{"compound": "4H-SiC", "space_group": "P63mc", "system": "C on Si's site next to Ge on Si's site, 4H polytype, charge 0, Cs symmetry", "method": "r²SCAN", "mean distance from C to 4 C neighbours (for the defect's C) [Å]": 1.675, "net spin moment [μB]": 0}